Within GGA-PBEsol, the (100) face of AgBaSeF (P4/nmm, tetragonal) (film thickness 8.6 Å) is found to have a surface formation energy of 0.58 J/m^2.
In<sub>2</sub>Al<sub>3</sub>As<sub>2</sub>Sb<sub>3</sub> (Cm, monoclinic) was studied in vdW-DF2 (remark: doubtful: it includes the strain energy of another functional's geometry), where its E<sub>f</sub> equals -0.28 eV per atom.
Within MACE-MPA-0 (machine-learned potential), the (110) face of ZnCdS<sub>2</sub> (Pmc2<sub>1</sub>, orthorhombic) (film thickness 6.8 Å) is found to have a surface formation energy of 0.32 J/m^2.
Au substituting for Zn (next to 4 Te) in Zn5SSe2Te2 (I-4m2) (1 in 15) was studied in r²SCAN, where its unit-cell parameter a equals 4.084 angstrom, its lattice constant c equals 29.21 angstrom, its average distance from the dopant site to its 4 nearest neighbors equals 2.684 angstrom and its change in average atomic volume equals 0.398 %.